Computed values

formula	case	functional	remark	interatomic distance between the reacting tungsten and nitrogen atoms at the transition state [angstrom]	interatomic distance between the reacting fluorine and silicon atoms at the transition state [angstrom]	interatomic distance between the reacting tungsten and fluorine atoms at the transition state [angstrom]	interatomic distance between the reacting nitrogen and silicon atoms at the transition state [angstrom]
a-Si3N4 surface bearing 4.3 NH2 groups and 4.3 NH groups per nm²	reaction WF6 → WF5* + F* at a full inhibitor layer of acetic acid (bound by AcOH + NH2* → C2H3O2* + NH3; 4.3 per nm²), less one molecule per cell,, surface cell area 1.16 nm²	r2SCAN+rVV10	one patch of a glass that a learned potential made; the slab has a lower form	2.02	1.83	2.17	2.16